compound & space group & functional & remark & energy of mixing from Cd2SSe and Cd2STe in the I41/amd structure [meV/atom] \\
\hline
Cd4S2TeSe & I-4m2 & HSE06 & doubtful: the cell and its end members may not have kept one structure & 14.56 \\